Simulation summary

Within DFT-LDA, a 5-layer stack of MoS2 in AbA BcB CaC AcA CaC stacking (sites lettered from the bottom, anions in capitals) (remark: not checked against measurements) is found to have a vdW gap d_vdW between layers 1 and 2 from the bottom (atomic plane to atomic plane) of 2.891 Å, a vdW gap d_vdW between layers 2 and 3 from the bottom (atomic plane to atomic plane) of 2.893 Å, a vdW gap d_vdW between layers 3 and 4 from the bottom (atomic plane to atomic plane) of 2.928 Å and a vdW gap d_vdW between layers 4 and 5 from the bottom (atomic plane to atomic plane) of 2.926 Å.

Within rev-vdW-DF2//r2SCAN+rVV10, the removal of one surface atom as Ti(g) on O/TiN(100) with 11.2 O atoms nm⁻² adsorbed on the originally clean surface (0.71 nm² cell) (remark: not checked against measurements; a rebuilt layer, which a real surface needn't reach; an upper bound; the slab may be too thin) is found to have a lowest-energy removal cost among the sites examined, any ligands taken off the surface of 13.43 eV.

The reaction Ru(tmm)(CO)3 → Ru(tmm)(CO)2* + CO (Ru(tmm)(CO)3 = tricarbonyl(trimethylenemethane)ruthenium) at a full inhibitor layer of HCOOH (bound by HCOOH + OH* → CHO2* + H2O; 4.1 per nm²) on non-crystalline SiO2 with 4.1 surface OH groups per square nanometer (1.45 nm² cell) was studied in HSE06-D3(BJ)//r2SCAN+rVV10 (remark: not checked against measurements; one patch of a glass that a learned potential made; the slab has a lower form), where its reaction energy to the adsorbed products, relative to the separated reactants equals 1.12 eV.

Within PBEsol ΔSCF on r2SCAN+rVV10 geometries, a surface Ga atom (bonded to 5 O, and to O of the adsorbate; 1.8 Å below the adsorbate-free surface's top heavy atom) beside the adsorbed product of the step O-H* + MoO2Cl2 → O-MoO2Cl* + HCl on hydroxylated β-Ga2O3(010), with 5.8 terminal OH and 5.8 bridging OH per nm² (coverage 0.73 per nm²) (remark: its lab check passed, but had no case like this; its calibration, in a metal, may not carry over; the product may have lower forms) is found to have a Ga 2p3/2 core ionization energy (relative to the vacuum level of the surface with no adsorbate, calibrated using one experimental peak) of 1122.25 eV.

Within LAK on r2SCAN geometries, an O atom (bonded to 2 In and 2 Zn; 3.12 Å from the defect) at an O vacancy holding one H (charge +1; as H on metal; the missing O was bonded to 1 Ga and 2 Zn; nearest metals Ga at 1.8 Å, Zn at 2.0 Å, Zn at 2.3 Å, Zn at 2.9 Å and Zn at 3.2 Å) in amorphous In-Ga-Zn oxide (In:Ga:Zn = 5:1:3) (remark: such values missed their lab check; a learned potential made the glass) is found to have a ¹⁷O NMR quadrupolar coupling parameter C_Q of -2.57 MHz.

RuO4 (g) + 4 HCOOH (g) = Ru (s) + 4 CO2 (g) + 4 H2O (g) was studied in optB88-vdW//rev-vdW-DF2 (remark: this method missed its lab check, putting depositions too far uphill), where its ΔE_el for the reaction equals -6.23 eV, its Δ_rG at 200 °C, p_i = 1 bar for every gas equals -8.12 eV, its Δ_rG at 300 °C, p_i = 1 bar for every gas equals -8.50 eV and its Δ_rG at 400 °C, p_i = 1 bar for every gas equals -8.89 eV.

Within a mean-field microkinetic model on r2SCAN+rVV10//rev-vdW-DF2 (worse than guessing on published processes), a Ni(CH2CHCH2)2/purge/SiHCl3/purge/H2/purge thermal ALD cycle for Ni2Si on δ-Ni2Si(100) (Ni-terminated, axes ordered b < a < c) (doses: 10 Pa for 2 s then 100 Pa for 10 s then 100 Pa for 10 s, with 5 s purges) (remark: this model missed its lab check; growth from the precursor alone may be false; the precursor already loosens a ligand as it lands; the model has no sink for the precursor's carbon, so any that stays limits growth; unlimited, CVD-like growth from an endless supply of gas, off the film's composition, with solid C favoured) is found to have a net growth per cycle of nickel at a deposition temperature of 200 °C of 16 atoms/nm², a net growth per cycle of silicon at a deposition temperature of 200 °C of 1.9 atoms/nm², a net growth per cycle of nickel at a deposition temperature of 300 °C of 460 atoms/nm² and a net growth per cycle of silicon at a deposition temperature of 300 °C of 25 atoms/nm².

polar o-Hf0.5Zr0.5O2 with 6.25% of the cations replaced by Sc and 1.56% of the O sites left vacant as compensation ((111) film at -1% biaxial strain, one quasi-random Hf15Zr15Sc2O63 cell, lowest unconstrained path found for polarization reversal in 32 formula units) was studied in r2SCAN meta-GGA (remark: not checked against measurements), where its polarization switching barrier equals 26.6 meV per formula unit.

Within r2SCAN-D4//ωB97X-D3(BJ), gaseous NiBr(NH2) (name: amidobromonickel) (remark: the singlet is spin-contaminated, so the true gap is probably about twice this) is found to have a singlet energy relative to the triplet (without ZPE) of 0.47 eV.

wurtzite Zn0.67Mg0.33O with Sr on 8.33% of the cation sites (stress-free, one quasi-random Zn28Mg16Sr4O48 cell, lowest unconstrained path found for polarization reversal in 48 formula units) was studied in HSE06 on r2SCAN+rVV10 geometries, where its computed bandgap (at the transition state) equals 3.37 eV.

Within r2SCAN meta-GGA, an O atom (bonded to 3 In and 1 Zn; 3.24 Å from the defect) at interstitial H (charge +1; as a hydroxyl; nearest metals Zn at 2.4 Å, Zn at 2.5 Å, Zn at 2.7 Å, In at 3.1 Å and Ga at 3.4 Å) in low-density non-crystalline InGaZnO4 (mass density 5.53 g/cm³) (remark: such values missed their lab check; a learned potential made the glass; includes a lasting rearrangement of the glass) is found to have a ¹⁷O NMR quadrupolar coupling parameter C_Q of -3.04 MHz and a η_Q of 0.69.

Within r2SCAN + spin-orbit coupling, Sr2LiGe3 (Fddd) (r2SCAN structure, axes a < b < c) (remark: its Fermi surface is small, so slight doping could change this greatly) is found to have an average Fermi velocity of 2.22 ×10⁵ m/s.

Within scalar-relativistic r2SCAN, a pair of neutral Be and Sr atoms in vacuum (lowest electronic state found, classical scattering by the repulsive part of the potential, Be striking Sr at rest, by laboratory energy) (remark: not checked against measurements) is found to have a S_n(E = 110 eV) of 45.1 eV Å², a S_n(E = 331 eV) of 68.3 eV Å², a S_n(E = 1103 eV) of 96.3 eV Å² and a S_n(E = 3309 eV) of 111 eV Å².

Within GGA-PBEsol, rock salt AlN with Mg on 25% of the cation sites and Hf on 25% of the cation sites (stress-free, one quasi-random Al24Mg12Hf12N48 cell) (remark: the same calculation in HSE06 missed its lab check) is found to have a computed bandgap (counting any defect levels) of 1.45 eV.

gaseous Si(OH)4 (name: tetrahydroxysilane) was studied in ωB97X-D3(BJ), where its zero point energy (ZPE) equals 1.586 eV.

Within rev-vdW-DF2//r2SCAN+rVV10, MeOH adsorbed on bare β-Si3N4(0001) (coverage 0.67 per nm², reacted: split into CH3O (on Si) and H (on N), 1 O-H bond opened) (remark: not checked against measurements; the surface is metastable, as it has a lower form) is found to have an energy of reactive adsorption from the gas phase, negative for exothermic adsorption of -3.69 eV.

the third intermediate in the aqueous cleavage of the Ge-O bond of Ge(OH)2F-OSiH3 (a cluster model of SiGe's oxide) by water (3 further explicit waters, in pure water, associative path; at this point: adduct) was studied in B3LYP-D4/C-PCM, where its distance between the central Ge and the leaving O equals 2.017 Å.

electron-impact cracking of Ti(O)H2 gas to Ti(O)H⁺ + H + 2e⁻ was studied in CCSD(T)//ωB97X-D3(BJ) (remark: not checked against measurements; some of this molecule's thresholds have a large triples correction), where its E_th (thermochemical, 0 K) equals 10.31 eV.

The (2 -1 1) surface of RuAl (Pm-3m) (unreconstructed, vicinal to Al-ended (100), third lowest-energy edge termination in PBEsol at midway chemical potentials, whose least coordinated atom is Ru with 8 neighbours, with 1 fewer Al atom per period than the crystal and its terraces would have) was studied in RPBE on rescaled PBEsol geometries (remark: not checked against measurements), where its surface formation energy (chemical potentials midway between the pure elements' limits) equals 2.36 J m⁻².

An O atom (bonded to 2 In, 1 Ga and 1 Zn; to 2 In and 1 Ga without the defect; 4.00 Å from the defect) at interstitial H (charge -1; as H on metal; nearest metals In at 1.8 Å, In at 2.1 Å, Zn at 2.6 Å, Ga at 3.1 Å and In at 3.2 Å) in amorphous In-Ga-Zn oxide (In:Ga:Zn = 3:1:2) was studied in HSE06 on r2SCAN geometries (remark: such values missed their lab check; a learned potential made the glass; usually not the lowest form at this charge), where its ¹⁷O NMR quadrupolar coupling parameter C_Q equals 4.63 MHz.

gaseous MgCl(OEt)⁺ (doublet, cation of: chloro(ethoxo)magnesium) was studied in ωB97X-D3(BJ), where its Hirshfeld charge of the magnesium atom equals 0.91 e, its Hirshfeld charge of the chlorine atom equals -0.28 e, its Hirshfeld group charge q(OEt) equals 0.38 e, its Hirshfeld N_α − N_β for the Mg atom equals 0.02, its Hirshfeld N_α − N_β for the Cl atom equals 0.00 and its Hirshfeld spin population on the ethoxy ligand equals 0.98.

Within r2SCAN meta-GGA, an In atom (bonded to 6 O; 3.78 Å from the defect) at an O vacancy holding two H (charge 0; as two H on metals; the missing O was bonded to 4 In; nearest metals In at 2.1 Å, In at 2.4 Å, In at 2.7 Å, In at 2.8 Å and In at 3.5 Å) in In2O3 in the amorphous phase (remark: not checked against measurements; a learned potential made the glass; includes a lasting rearrangement of the glass; with the core hole its sign may differ) is found to have an initial-state In 1s binding energy relative to the average for indium in the defect-free film of -0.12 eV and an initial-state In 1s core-level binding energy shift relative to the same atom in the defect-free structure of 0.03 eV.

Within HSE06 hybrid DFT, an N dangling bond (backed by three Ga) with added H near the interface of Al2SiO5 on GaN(0001) (1.2 Å into the GaN from interface 2, the N face, (000-1), of GaN against Al2SiO5) (remark: one site in one model; a lower structure may be missing; not checked against measurements) is found to have a H binding energy at fixed charge state q = +1 (free-atom reference, positive = bound) of 4.85 eV, a H binding energy at fixed charge state q = 0 (free-atom reference, positive = bound) of 4.86 eV, a binding energy with respect to free atomic hydrogen (positive if favorable) for a Fermi level at the GaN valence band edge of 5.04 eV, a hydrogen binding energy referenced to the isolated atom (Fermi energy at the center of the GaN bandgap, positive if favorable) of 4.86 eV and a binding energy relative to an isolated H atom with the Fermi level at the conduction band minimum of GaN (positive = bound) of 3.30 eV.

Within HSE06 on r2SCAN geometries, an O atom (bonded to 2 Ga and 2 Zn; 2.91 Å from the defect) at an O vacancy holding one H (charge +1; as H on metal; the missing O was bonded to 2 In and 2 Zn; nearest metals Zn at 1.8 Å, Zn at 2.0 Å, In at 2.3 Å, In at 2.6 Å and Ga at 3.4 Å) in amorphous In-Ga-Zn oxide (In:Ga:Zn = 2:1:1) (remark: such values missed their lab check; a learned potential made the glass) is found to have a ¹⁷O NMR quadrupolar coupling parameter C_Q of 1.80 MHz.